DFT results

Meep, on r²SCAN+rVV10 predicts that PmSe (Fm-3m, cubic) has a wire-grid extinction ratio at 365 nm of 3.0 dB and a wire-grid transmittance at 365 nm of 81 %. Boltzmann equation in r²SCAN gives CuHg2InSe4 (Cm, monoclinic) (remark: without scattering by electrons) a ratio of the best direction's lattice thermal conductivity to the worst's at 300 K by the Boltzmann equation in r2SCAN of 1.31, a lattice thermal conductivity in its worst direction at 300 K by the Boltzmann equation in r2SCAN of 0.62 W/(m K) and a mean lattice thermal conductivity at 300 K by the Boltzmann equation in r2SCAN of 0.70 W/(m K). r²SCAN+rVV10 gives sulvanite-type copper tantalum selenide a lattice thermal conductivity in its best direction at 300 K by the Boltzmann equation in r2SCAN of 6.29 W/(m K). DFT (r2SCAN) gives HfZr2N (C2221, orthorhombic) a density of 8.64 g/cm³, an energy above competing phases of 2 meV/atom, a cohesive energy of 6.68 eV/atom and a states at Fermi level of 0.34 per eV per atom. DFT (r2SCAN) gives Ba4AlSi3 (Amm2, orthorhombic) a bulk modulus of 30 GPa. r²SCAN+rVV10 predicts that Cs2AgTaS4 (Fddd, orthorhombic) has a bulk modulus of 19 GPa. DFT (r2SCAN) predicts that a (110)-oriented surface of strontium zinc tungstate (I4/m, tetragonal) has a surface energy of 1.13 J/m2. DFT (r2SCAN) gives a (201)-oriented surface of K2V3O8 fresnoite (remark: may be polar) a surface energy of 0.53 J/m2. r²SCAN+rVV10 predicts that GaSiS3 (P-31m, trigonal) has a density of 3.23 g/cm³, an energy above competing phases of 107 meV/atom and a cohesive energy of 4.07 eV/atom. DFT (r2SCAN) gives ErMn2Ge2 (I4/mmm, tetragonal) a shear modulus of 49 GPa and a Young's modulus of 124 GPa. hybrid DFT (HSE06) predicts that Ca4Ta2O9 (P21/c) (remark: without LO-TO splitting) has a highest zone-center phonon frequency of 826 cm-1. DFT (r2SCAN) predicts that Y2AsTe (R-3m) has a volume of 27.0 Å³/atom.